Computed values

Ir(111)-(2×2) with 0.25 ML of O in fcc sites, C atom (in C2H5Ga; bonded to 3 H and C) of reacted GaEt3 (split into C2H5Ga (on Ir and O), C2H5 (on O) and C2H5 (on Ir)), at a coverage of 0.98/nm²
functional: PBEsol ΔSCF on r²SCAN+rVV10 geometries
remark: its lab check passed, but had no case like this; other products may be lower
core-level C 1s binding energy (from the Fermi level, calibrated to one measured line): 284.07 eV

Ru(0001) (clean surface), reaction [C4H7O]* + HfCp(NMe2)3 → NMe2* + [C4H7O]Hf(C5H5)(NMe2)2* (HfCp(NMe2)3 = (cyclopentadienyl)tris(dimethylamido)hafnium) at a full inhibitor layer of butanal (bound by butanal → C4H7O* + ½ H2; 3.8 per nm²), less one molecule per cell,, 1.57 nm² supercell
functional: rev-vdW-DF2//r²SCAN+rVV10
remark: not checked against measurements
reaction energy (from the separated reactants to the adsorbed products): -1.11 eV

amorphous In-Ga-Zn oxide (In:Ga:Zn = 5:1:6), H atom (neighbours Zn at 1.59 Å (which has 3 O), Zn at 1.68 Å (4 O); nearest O at 2.30 and 2.51 Å) at an O vacancy holding one H (charge -1; as H on metal; the missing O was bonded to 2 In and 2 Zn; nearest metals In at 1.6 Å, In at 1.9 Å, In at 2.5 Å, Zn at 2.5 Å and Zn at 2.8 Å)
functional: HSE06 on r²SCAN geometries
remark: such values missed their lab check, which had only other elements; a learned potential made the glass; it may ionize in a larger cell; metals trap two of the electrons, and in HSE06 such forms are almost never as stable as charge +1; includes a lasting rearrangement of the glass
quadrupole coupling C_Q of ²H: 0.072 MHz
field-gradient asymmetry η: 0.41

Cu adsorbed on free-standing single-layer 2H-MoTe2
functional: HSE06
most stable charge with Fermi level in mid gap: 1 e
highest stable charge: 1 e
lowest stable charge: -1 e

an extra Al atom in amorphous SiO2, charge +2, Fermi level at mid-gap, mean over cells' lowest sites
functional: DD-PBE0 on r²SCAN geometries
remark: not checked against measurements; a learned potential made the glass; charge or spin leaves the guest in some cells
solution energy (against a free Al atom): -1.98 eV

gas-phase reaction Mo(thd)3 + H2 → MoH(thd)2 + Hthd, thd: 2,2,6,6-tetramethyl-3,5-heptanedionato
functional: PBE0-D3(BJ)
magnitude of the transition state's imaginary frequency: 791 cm-1
H-H distance in the transition state (breaking bond): 0.960 Å
Mo-O distance in the transition state (breaking bond): 3.376 Å
O-H distance in the transition state (forming bond): 1.274 Å
Mo-H distance in the transition state (forming bond): 1.837 Å

CH3N(CH)CH2 on the Al/Rh-terminated (110) surface of RhAl
functional: rev-vdW-DF2
remark: this method missed its lab check
formation energy (against CH4(g), NH3(g) and H2(g)): 3.09 eV

F atom transfer from adsorbed TiF3 to the Si-terminated C54-TiSi2(111) surface, leaving TiF2*
functional: r²SCAN+rVV10//rev-vdW-DF2
remark: the same calculation in rev-vdW-DF2 missed its lab check; the saddle has no imaginary mode on a rigid slab
activation barrier from the adsorbed reactant: 0.60 eV

gaseous GaHF2, name: difluorohydridogallium
functional: r²SCAN-D4//ωB97X-D3(BJ)
remark: this method's mean absolute error is over its lab check's limit
vertical ionization energy: 12.69 eV

W(110) (clean surface), (cyclopentadienyl)tris(dimethylamido)hafnium adsorbed on a full inhibitor layer of pyridine (bound by pyridine → C5H4N* + ½ H2; 4.7 per nm²), 1.48 nm² periodic slab, gas held at 10 Pa
functional: transition-state theory on rev-vdW-DF2//r²SCAN+rVV10
remark: not checked against measurements; with estimated vibrations
log10 of the equilibrium fractional coverage by the intact molecule, ignoring reactions (250 °C): -10.4

a-InGaZnO (In:Ga:Zn = 1:3:2), O atom (neighbours Ga at 1.92 Å (which has 4 O), Zn at 2.00 Å (4 O), In at 2.17 Å (4 O), Zn at 2.19 Å (4 O); 3.05 Å from the defect) at an O vacancy (charge +1; the missing O was bonded to 2 In and 1 Ga; nearest metals In at 1.6 Å, In at 2.3 Å, Ga at 2.8 Å, Zn at 3.3 Å and Ga at 3.4 Å)
functional: r2SCAN
remark: not checked against measurements; a learned potential made the glass; this form is never the stable one in HSE06
isotropic ¹⁷O hyperfine coupling: -36.6 MHz
principal ¹⁷O hyperfine value (smallest in size): -30.0 MHz
principal ¹⁷O hyperfine value (middle in size): -30.2 MHz
principal ¹⁷O hyperfine value (largest in size): -49.6 MHz

H-terminated Si0.5Ge0.5(100)-(2×1) (one H per dimer atom), butanethiol adsorbed, 1.22 nm² supercell
functional: transition-state theory on optB88-vdW//r²SCAN+rVV10
remark: not checked against measurements; one random arrangement of the alloy
log10 of the rate constant of molecular desorption in s⁻¹ (150 °C): 11.8
log10 of the rate constant of molecular desorption in s⁻¹ (250 °C): 12.7

the aqueous conversion of [Sn(SO4)(H2O)3] (distorted seesaw, singlet, ligand bound by 1 sulfuryl O) to [Sn(SO4)(H2O)2] (trigonal pyramidal, singlet, ligand bound by 1 sulfuryl O), balanced by liquid water; ligand, in any protonation state: sulfate
functional: LC-ωPBE-D3(BJ)/SMD//B3LYP-D4 with no outer waters
remark: not checked against measurements
standard Gibbs energy change at 25 °C: -2.0 kJ/mol

gas-phase ion-pair formation e⁻ + RhCp(PF3) → Rh(PF3)⁺ + Cp⁻ + e⁻
functional: ωB97M-V//ωB97X-D3(BJ)
remark: not checked against measurements; a ground state's spin is unsure
thermochemical threshold energy at 0 K: 8.76 eV

amorphous InGaZnO4 of low density (5.24 g/cm³), O atom (neighbours Ga at 1.89 Å (which has 3 O), Zn at 1.99 Å (4 O), In at 2.16 Å (6 O), In at 2.39 Å (5 O); 3.27 Å from the defect) at an O vacancy (charge +1; the missing O was bonded to 1 In, 1 Ga and 1 Zn; nearest metals Ga at 1.7 Å, In at 2.2 Å, Zn at 3.0 Å, Zn at 3.4 Å and Zn at 3.8 Å)
functional: HSE06 on r²SCAN geometries
remark: not checked against measurements; a learned potential made the glass; this form is never the stable one in HSE06
isotropic ¹⁷O hyperfine coupling: -28.2 MHz
principal ¹⁷O hyperfine value (smallest in size): -17.3 MHz
principal ¹⁷O hyperfine value (middle in size): -17.7 MHz
principal ¹⁷O hyperfine value (largest in size): -49.5 MHz

Si, Sb_Si-V_Si pair, charge -2, spin 1/2, about D3d symmetry, nucleus: Si with 4 Si at 2.36 to 2.38 Å, 3.95 Å from the atom with the most spin, mean of 6 alike
functional: DD-PBE0 on HSE06 geometries
remark: probably depends on the cell's size; sensitive to the k-mesh; rough, as it's sensitive to the k-mesh; the isotropic part lacks core polarization
isotropic ²⁹Si hyperfine coupling a: -5.92 MHz
axial ²⁹Si hyperfine coupling b (A∥ = a + 2b): -1.13 MHz

thermal atomic layer deposition of MoSi2 on Si-terminated tetragonal MoSi2(112) using Mo((CH3)3CN)2(N(CH3)2)2 followed by SiH3CH3, doses: 10 Pa for 2 s then 100 Pa for 10 s, with 5 s purges
functional: a mean-field microkinetic model on r²SCAN+rVV10//rev-vdW-DF2 (worse than guessing on published processes)
remark: this model missed its lab check; growth from the precursor alone may be false; the model has no sink for the precursor's carbon, so any that stays limits growth; saturation is unsure, as dense layers rebuild the surface; no growth of MoSi2, with solid Si3N4 favoured; that may be false, as this functional puts deposition too far uphill; the precursor alone deposits more if its residues can form a compound; not yet steady
net Mo growth per cycle (300 °C): 0.00 atoms/nm²
net Si growth per cycle (300 °C): 0.0066 atoms/nm²

Cu(111) (clean surface), reaction [C6H6N]* + TaCl5 → Cl* + [C6H6N]TaCl4 at a full inhibitor layer of aniline (bound by aniline → C6H6N* + ½ H2; 5.4 per nm²), less one molecule per cell,, 1.48 nm² periodic slab, gas held at 10 Pa
functional: transition-state theory on r²SCAN+rVV10
remark: not checked against measurements; a higher saddle may lie on the way; a lower path may exist; an unconfirmed saddle; with estimated vibrations
log10 of the net rate per site in s⁻¹, ignoring competing reactions (250 °C): -17.3
log10 of the net rate per site in s⁻¹, ignoring competing reactions (400 °C): -13.5
log10 of the net rate per site in s⁻¹, ignoring competing reactions (550 °C): -11.0

Zr on N's site in free-standing monolayer ZrNCl (β)
functional: HSE06
remark: a shallow level, mostly set by the cell's size; depends on the cell's size; the same atoms are lower as another defect; such values missed their lab check
transition level above valence band (+1/0): 2.50 eV
transition level below conduction band (+1/0): 0.39 eV
transition level relative to the vacuum level (+1/0): -4.93 eV

amorphous Al2O3 with 7.2×10¹⁴ OH/cm², reaction O-H* + SiH3Me → O-SiH2Me* + H2 (SiH3Me = methylsilane), 1.11 nm² supercell
functional: optB88-vdW//r²SCAN+rVV10
remark: not checked against measurements; one patch of a glass that a learned potential made; other bonds change too; the slab has a lower form
reaction energy (from the separated reactants to the adsorbed products): -0.86 eV
reaction energy (from the separated reactants to the separated products): -0.72 eV
desorption energy of the gaseous product: 0.14 eV

Mo(CH3C(CH2)(CH3)N)((CH3)3CN) adsorbed on Mo(321)
functional: r²SCAN+rVV10//rev-vdW-DF2
remark: the same calculation in rev-vdW-DF2 missed its lab check
formation energy (against Mo(s), CH4(g), NH3(g) and H2(g)): 2.27 eV

one Ca atom on a free-standing 1H-WS2 monolayer with an S tetravacancy, two adjacent sites vacant in both the top and bottom faces, as adsorbed, periodic sheet model with 77 atoms
functional: r²SCAN+rVV10
highest filled level relative to the vacuum (on the atom's side): -4.83 eV
lowest empty level relative to the vacuum (on the atom's side): -4.06 eV

an isolated pair of neutral Sc and Rb atoms, lowest electronic state found, head-on collision, by centre-of-mass energy
functional: scalar-relativistic CCSD(T)
remark: not checked against measurements
distance of closest approach (at 1000 eV): 0.555 Å

gaseous GeMe2Br2⁺, doublet, cation of: dibromodimethylgermane
functional: ωB97X-D3(BJ)
Hirshfeld charge on the Ge atom: 0.49 e
Hirshfeld charge on each methyl ligand: 0.08 e
Hirshfeld charge on each Br atom: 0.17 e
Hirshfeld spin population on the Ge atom: 0.01
Hirshfeld spin population on each methyl ligand: 0
Hirshfeld spin population on each Br atom: 0.50